Simulation summary

Q: What does DFT-r2SCAN give for La$_2$Y$_3$Ag$_3$ (space group Immm)?
A: The Y–Ag nearest-neighbor distance is 3.04 Å and the La–Ag nearest-neighbor distance is 3.26 Å.

Task: estimate the DFT-r2SCAN result for SrCaAl (space group Cmcm).
Answer: free-carrier plasma frequency 2.77 eV, RMS Fermi velocity 4.06 ×10⁵ m/s, ρλ 30.1 ×10⁻¹⁶ Ω m², lowest plasma frequency ω$_p$ 2.25 eV, ħω_p (max) 3.32 eV and ρλ product along the best axis 21.4 ×10⁻¹⁶ Ω m²

Q: What does DFT-r2SCAN give for La$_3$Pt$_3$Ga$_8$ (space group C2/m)?
A: The DOS(E$_F$) is 0.39 per eV per atom.

Q: What does DFT-HSE06 give for Fe$_2$CoIr$_3$ (space group Cmmm)?
A: The computed E$_g$ is 0.00 eV.

Task: estimate the DFT-r2SCAN result for ZnBeSe$_2$ (space group R3m).
Answer: average QTAIM atomic volume of Zn 13.9 Å3, average QTAIM atomic volume of Be 2.6 Å3 and average QTAIM atomic volume of Se 31.7 Å3

Q: What does r²SCAN+rVV10 shifted to the HSE06 gap give for C$_{12}$H$_{12}$ClCuN$_5$O$_6$ (space group P$\bar{1}$)?
A: The long-wavelength refractive index is 1.76, the high-frequency dielectric constant ε$_∞$ is 3.10, the real part of the complex refractive index at 589 nm is 1.80, the long-wavelength Δn is 0.436, the Δn at 589 nm is 0.491 and the reciprocal dispersive power is 25.

Q: What does r²SCAN+rVV10 give for FeTa$_2$S$_5$ (space group Cmcm)?
A: The DOS(E$_F$) is 0.098 per eV per atom.

Q: What does DFT-r2SCAN give for Ag$_4$Ga$_2$Al (space group P$\bar{1}$)?
A: The Fermi-level DOS projected onto Ag 4d orbitals (per eV per Ag atom) is 0.050, the Fermi-level DOS projected onto Ga 4s orbitals (per eV per Ga atom) is 0.10, the Fermi-level DOS projected onto Ga 4p orbitals (per eV per Ga atom) is 0.31 and the Fermi-level DOS projected onto Al 3p orbitals (per eV per Al atom) is 0.31.

Q: What does DFT-r2SCAN give for the 193Ir Mössbauer spectrum of Zr$_2$NiIr (space group Amm2)?
A: The Ir isomer shift relative to Ir metal is 2.34 mm/s.

Q: What does r²SCAN+rVV10 give for KBeInI$_4$ (space group P2$_1$/m)?
A: The centre of gravity of the occupied I 5p states with respect to the top of the valence band is -1.63 eV.

Q: What does r²SCAN+rVV10 give for KNa2LiBr4 (space group Cmcm)?
A: The effective mass of holes in the c direction is 2.0 mₑ, the hole effective mass along the a axis is 4.8 mₑ and the effective hole mass parallel to b is 7.5 mₑ.

Task: estimate the DFT-r2SCAN result for ScNbPd$_6$ (space group P4/mmm).
Answer: shear modulus G 89.1 GPa, Young's modulus of elasticity 230 GPa, Poisson's ratio σ 0.29, density ρ 10.4 g/cm3, bulk modulus 186 GPa and A$_U$ 0.28

Q: What does r²SCAN+rVV10 give for Rb2Sc2UTe6 (space group C2/m)?
A: The average Bader charge of Rb is 0.79 e, the average Bader charge of Sc is 1.71 e, the average Bader charge of U is 1.80 e and the average Bader charge of Te is -1.13 e.

Task: estimate the DFT-r2SCAN result for LiIrPbH6 (space group F-43m).
Answer: Ir–H nearest-neighbor distance 1.67 Å, Li–H nearest-neighbor distance 2.59 Å and Pb–H nearest-neighbor distance 2.59 Å

Q: What does DFT-r2SCAN give for Tb$_2$Co$_3$Ga$_9$ (space group Cmcm)?
A: The average Bader charge of Tb is 1.45 e, the average Bader charge of Co is -0.55 e and the average Bader charge of Ga is -0.14 e.

Q: What does DFT-r2SCAN give for Sr$_2$Cu$_3$InSn$_4$ (space group P$\bar{4}$m2)?
A: The reflectance dip wavelength is 650 nm and the R at the reflectance dip is 48 %.

Q: What does DFT-r2SCAN give for Zr$_3$Rh$_2$Pd (space group Cmmm)?
A: The lightness (L*) is 73, the a* value is 9, the b* is 14 and the chroma C* is 17.

Task: estimate the r²SCAN with spin–orbit coupling result for alpha-cesium chloride.
Answer: valence-band split-off energy 0.20 eV, hole-band spin splitting 0.00 meV, spin-splitting parameter α of the valence band 0.00 eV Å, conduction-band spin splitting 0.00 meV and spin-splitting coefficient α for conduction electrons 0.00 eV Å

Q: What does r²SCAN+rVV10 give for InS (indium monosulfide) (space group P$\bar{6}$m2)?
A: The K/G is 1.79, the longitudinal speed of sound is 3.42 km/s, the shear-wave speed c$_s$ is 1.94 km/s, the Debye sound velocity v$_D$ is 2.16 km/s, the Debye temperature T$_D$ is 216 K and the glass limit of κ$_{lat}$ is 0.46 W m-1 K-1.

Q: What does r²SCAN+rVV10 give for C$_3$H$_4$KN$_3$O$_4$ (space group C2/m)?
A: The formation energy relative to the convex hull is 1 meV atom⁻¹, the cohesive energy is 4.88 eV/atom and the density ρ is 2.04 g/cm3.

Q: What does DFT-r2SCAN give for CaRhIn (space group Pnma)?
A: The indium electric field gradient (V$_{zz}$) is -6.37 ×10²¹ V/m², the asymmetry parameter η of the In EFG tensor is 0.31, the In quadrupolar coupling magnitude is 119 MHz and the highest nuclear quadrupole resonance frequency of indium is 19.7 MHz.

Q: What does DFT-r2SCAN give for NbVCAs (space group P$\bar{3}$m1)?
A: The reflectivity for light of wavelength 450 nm is 45 %, the reflectivity for light of wavelength 550 nm is 51 %, the reflectivity for light of wavelength 633 nm is 56 % and the reflectivity for light of wavelength 650 nm is 57 %.

Task: estimate the r²SCAN+rVV10 result for Na$_3$Sr$_3$AlSb$_4$ (space group P6$_3$mc).
Answer: average Bader charge of Na 0.81 e, average Bader charge of Sr 1.39 e, average Bader charge of Al 1.61 e and average Bader charge of Sb -2.05 e

Task: estimate the DFT-r2SCAN result for PtAuZn$_2$ (space group Pmmm).
Answer: Fermi-level DOS projected onto Pt 5d orbitals (per eV per Pt atom) 0.21, Fermi-level DOS projected onto Au 5d orbitals (per eV per Au atom) 0.080 and Fermi-level DOS projected onto Zn 3d orbitals (per eV per Zn atom) 0.006